Simulation summary

[PBEsol on HSE06 geometries] 2H-AlN, Ge on the Al site adjacent to an Al-site vacancy, charge -1, spin 1/2, about Cs symmetry, nucleus: N with 3 Al at 1.79 to 1.80 Å, 3.4 Å from the atom with the most spin, mean of 2 alike: isotropic hyperfine parameter A_iso of ¹⁴N = 5.44 MHz, ¹⁴N anisotropic hyperfine constant b (A∥ = a + 2b) = 4.97 MHz, integrated spin magnetization in the atom's Voronoi volume = 0.111 electrons
[PBEsol on HSE06 geometries] h-BN in P63/mmc, B on N's site next to Be on B's site, at the measured lattice, charge 0, spin 1/2, about Cs symmetry, nucleus: N with 3 B at 1.41 to 1.46 Å, 2.66 Å from the atom with the most spin, mean of 2 alike: isotropic hyperfine parameter A_iso of ¹⁴N = 0.14 MHz, ¹⁴N anisotropic hyperfine constant b (A∥ = a + 2b) = 1.75 MHz, integrated spin magnetization in the atom's Voronoi volume = 0.033 electrons
[r2SCAN on HSE06 geometries] wurtzite GaN in P6₃mc, Mg on the Ga site adjacent to Zn on the Ga site, charge -1, spin 1/2, about C1 symmetry, nucleus: N with 2 Ga at 1.92 to 1.93 Å, 1 Zn at 2.06 Å and 1 Mg at 2.10 Å, with the most spin (remark: in a test radical the isotropic part was over 25% off the all-electron value): isotropic hyperfine parameter A_iso of ¹⁴N = 30.2 MHz, ¹⁴N anisotropic hyperfine constant b (A∥ = a + 2b) = 22.8 MHz
[hybrid DFT (HSE06)] beta-Si₃N₄ in P6₃/m, Ge on the Si site adjacent to Ge on the Si site, charge -1, spin 1/2, about C1 symmetry, nucleus: N with 2 Si at 1.66 to 1.69 Å and 1 Ge at 1.93 Å, 1.93 Å from the atom with the most spin (remark: this charge is never the stable one): isotropic hyperfine parameter A_iso of ¹⁴N = 89.7 MHz, ¹⁴N anisotropic hyperfine constant b (A∥ = a + 2b) = 7.28 MHz, quadrupolar coupling constant C_Q for nitrogen-14 = -1.86 MHz, η_Q = 0.25, integrated spin magnetization in the atom's Voronoi volume = 0.168 electrons, net s-electron spin within the atom's projector augmented-wave sphere = 0.029 electrons